First-principles data

At the vdW-DF level, the (110) IrPtSi surface (F-43m) (film thickness 11.9 Å) shows a density of states N(E) averaged over approximately EF ± 0.2 eV of 0.436 states/eV per atom.